cubic diamond (carbon) / PBEsol / εs 6 [experiment: static permittivity = 5.7 (diamond, dc)]
C2ZnN2S2 in P21/c / HSE06+D3(BJ) / calculated band gap 3.9 eV
Li2SrTe2 in P-3m1 / r2SCAN / volume 29 Å^3/atom
ordered BaZnSi0.5Ge0.5 in P-6m2 / PBEsol+D3 / calculated band gap 0.0 eV
MgHg2S3 in P3m1 / r2SCAN (remark: without LO-TO splitting) / top zone-centre optical mode 362 cm⁻¹
LiTiRhPb in F-43m, keeping the LiZrRhPb lattice / PBEsol (remark: without LO-TO splitting) / top zone-centre optical mode 350 cm⁻¹
HfW5Ga2 in P-4m2 / SOGGA / calculated band gap 0.0 eV
ordered Mg0.75Zn0.25Se in R-3m / LAK / calculated minimum vertical band gap 2.018 eV